Within rSCAN, neutral antisite Al on the Ga sublattice in GaAl$_{5}$N$_{6}$ (P3m1) (48-atom supercell, referenced to the pure elements) (remark: doubtful: it includes the strain energy of another functional's geometry) is found to have a defect formation energy of -2.05 eV.